Computed values

When orthorhombic HfV3N4 (Cmmm) (on the lattice of HfTi3N4) is calculated with GGA-PBE (remark: doubtful), the DOS within ~0.2 eV of EF is 0.727 states/eV per atom, the spin polarisation near the Fermi level is 43.81 % and the largest atomic spin magnetic moment is 1.194 μB.

We ran WC on cubic WNi2Al (Fm-3m) (on the lattice of TiNi2Al) and found that its DOS within ~0.2 eV of EF is 0.639 states/eV per atom, its mean carrier speed at the Fermi energy is 4.046 10⁵ m/s and its largest atomic spin magnetic moment is 0.000 μB.

When hexagonal Cu3Si (tricopper silicide) (P-6m2) is calculated with RPBE, the DOS within ~0.2 eV of EF is 0.311 states/eV per atom.

When PtCu5Al2 (R-3m) (at 2 GPa) is calculated with r²SCAN, the DOS within ~0.2 eV of EF is 0.242 states/eV per atom.

We ran GGA-PBEsol on L12 Au3Ag and found that its DOS within ~0.2 eV of EF is 0.266 states/eV per atom, its shear modulus (VRH average) is 30.73 GPa, its E_Hill is 86.62 GPa, its elastic modulus C11 is 183.0 GPa, its elastic modulus C12 is 147.8 GPa and its elastic modulus C44 is 44.63 GPa.

We ran GGA-PBE on orthorhombic WMo (Cmme) (+2% biaxial strain in the (010) plane) and found that its DOS within ~0.2 eV of EF is 0.578 states/eV per atom, its mean carrier speed at the Fermi energy is 6.985 10⁵ m/s, its strain energy Es is 17.36 meV atom⁻¹ and its average in-plane normal stress (+ tensile, − compressive) is 8.463 GPa.

When cubic LuCd3 (Fm-3m) (at 3 GPa) is calculated with LAK, the DOS within ~0.2 eV of EF is 0.290 states/eV per atom and the mean carrier speed at the Fermi energy is 9.461 10⁵ m/s.

We ran AM05 on cubic lanthanum cobaltite and found that its DOS within ~0.2 eV of EF is 0.861 states/eV per atom and its spin polarisation near the Fermi level is -80.20 %.

When cubic TiAgGa2 (Fm-3m) (on the lattice of TiAgAl2) is calculated with LDA (VWN), the DOS within ~0.2 eV of EF is 0.942 states/eV per atom and the mean carrier speed at the Fermi energy is 2.829 10⁵ m/s.

We ran LDA (VWN) on rhombohedral Zr4WC5 (R-3m) (+1% biaxial strain in the (0001) plane) and found that its DOS within ~0.2 eV of EF is 0.249 states/eV per atom.

We ran WC on tetragonal LaBiFe2O6 (P4/mmm) and found that its DOS within ~0.2 eV of EF is 0.506 states/eV per atom, its spin polarisation near the Fermi level is -67.29 % and its largest atomic spin magnetic moment is 2.378 μB.

We ran PBE+D3(BJ) on trigonal Sn2S3Se (P3m1) (remark: doubtful: it relaxed to a cell whose proportions differ from the given one's by over 8%) and found that its DOS within ~0.2 eV of EF is 0.362 states/eV per atom.

We ran LDA on hexagonal MoZrN2 (P-6m2) and found that its DOS within ~0.2 eV of EF is 0.508 states/eV per atom.

We ran GGA-PBE on cubic La2RuAlO6 (Fm-3m) and found that its DOS within ~0.2 eV of EF is 0.349 states/eV per atom, its spin polarisation near the Fermi level is -55.60 % and its largest atomic spin magnetic moment is 0.651 μB.

When monoclinic PtPd4CoSi3 (Pm) is calculated with GGA-PBEsol, the DOS within ~0.2 eV of EF is 0.461 states/eV per atom, the spin polarisation near the Fermi level is -40.08 % and the largest atomic spin magnetic moment is 0.829 μB.

When TaW2Mo3 (Pm) is calculated with GGA-PBEsol, the DOS within ~0.2 eV of EF is 0.451 states/eV per atom.

We ran r²SCAN on trigonal SrZnAl2As (P3m1) and found that its DOS within ~0.2 eV of EF is 0.242 states/eV per atom.

We ran LDA on tetragonal Li2Mg3As2Se (P4/mmm) and found that its DOS within ~0.2 eV of EF is 0.199 states/eV per atom.

When tetragonal CdSnS2 (P4mm) is calculated with rev-vdW-DF2 (remark: doubtful), the DOS within ~0.2 eV of EF is 0.137 states/eV per atom.

When a free-standing 2D crystal of ZrSnSe3Te (+1.5% biaxial strain in its plane) is calculated with GGA-PBE, the DOS within ~0.2 eV of EF is 0.178 states/eV per atom.

When monoclinic TaPtSe4 (P2/m) is calculated with r²SCAN+D3(BJ), the DOS within ~0.2 eV of EF is 0.511 states/eV per atom.

When hexagonal GaBNSb (P-6m2) is calculated with PBE+D3(BJ) (remark: doubtful), the DOS within ~0.2 eV of EF is 0.020 states/eV per atom.

We ran LDA on fluorite-type cobalt disilicide (Fm-3m) (-1% biaxial strain in the (001) plane) and found that its DOS within ~0.2 eV of EF is 0.342 states/eV per atom and its mean carrier speed at the Fermi energy is 7.479 10⁵ m/s.

We ran LDA on tetragonal TaRuN (P4/nmm) and found that its DOS within ~0.2 eV of EF is 0.723 states/eV per atom.